HSE06 on r2SCAN geometries predicts that a Zn atom (bonded to 4 O; 3.80 Å from the defect) at interstitial H (charge +1; as a hydroxyl; nearest metals Zn at 2.2 Å, Ga at 2.3 Å, In at 2.4 Å, In at 2.6 Å and Zn at 2.7 Å) in non-crystalline InGaZnO$_4$ (remark: such values missed their lab check; a learned potential made the glass) has a nuclear quadrupole coupling constant C_Q of ⁶⁷Zn of -21.1 MHz.